When Heusler NdAu2In is calculated with r2SCAN, the plasma energy is 5.8 eV, the root mean square Fermi speed is 0.87 ×10⁶ m/s, the states of both spins at Fermi level is 0.38 per eV per atom, the electron phonon coupling lambda is 1.07, the transport electron phonon coupling is 0.98 and the phonon energy below which half of the transport coupling lies is 3.3 meV.
We ran r2SCAN on Ca4Bi6O13 [Amm2] and found that its powder d is 2.90 pm/V, its largest d with pump and harmonic polarised alike is 5.18 pm/V and its Miller ratio is 0.046 pm/V.